Mn₂V₃F₁₀ (space group C2/m, monoclinic), temperature: 300 by Boltzmann equation in r2SCAN+U -> average frequency-normalised phonon broadening at 300 K at the r2SCAN+U level 2.4 %, relative contribution of phonon coherences to the lattice thermal conductivity at 300 K (BTE, r2SCAN+U) 8.59 %
ZnFeO₂ (space group P4₂/mmc, tetragonal), temperature: 300 by Boltzmann equation in r2SCAN+U -> average frequency-normalised phonon broadening at 300 K at the r2SCAN+U level 1.4 %, relative contribution of phonon coherences to the lattice thermal conductivity at 300 K (BTE, r2SCAN+U) 1.80 %